* CsCuHgS2 (Cmme): r2SCAN+rVV10 volumetric mass density 5.75 g/cc, formation energy ΔEcp relative to the most competing phases 47 meV per atom, cohesive energy per atom 3.01 eV/atom
* MnMo2O4 (I4_1/amd): r2SCAN+U volumetric mass density 5.87 g/cc, formation energy ΔEcp relative to the most competing phases -39 meV per atom
* Mn4FeP3 (P6_322): PBE volumetric mass density 6.87 g/cc, formation energy ΔEcp relative to the most competing phases 135 meV per atom, cohesive energy per atom 4.30 eV/atom, total density of states (TDOS) at EF 0.78 per eV per atom
* BeMnAl2O6 (P2_1): r2SCAN+U volumetric mass density 4.19 g/cc, formation energy ΔEcp relative to the most competing phases 2 meV per atom
* KCaFe4As4 (P4/mmm): r2SCAN+rVV10 volumetric mass density 5.10 g/cc, formation energy ΔEcp relative to the most competing phases 4 meV per atom, cohesive energy per atom 3.97 eV/atom, total density of states (TDOS) at EF 0.56 per eV per atom
* (PCl4)(Cl2)(Br3) (P1): r2SCAN+D4 volumetric mass density 2.50 g/cc, formation energy ΔEcp relative to the most competing phases 46 meV per atom
* La2Rh2PbSn3 (Amm2): r2SCAN volumetric mass density 8.55 g/cc, formation energy ΔEcp relative to the most competing phases 62 meV per atom, cohesive energy per atom 4.66 eV/atom, total density of states (TDOS) at EF 0.45 per eV per atom
* Ca2Au2Pb (P4/mbm): r2SCAN volumetric mass density 9.09 g/cc, formation energy ΔEcp relative to the most competing phases -28 meV per atom, cohesive energy per atom 3.53 eV/atom, total density of states (TDOS) at EF 0.37 per eV per atom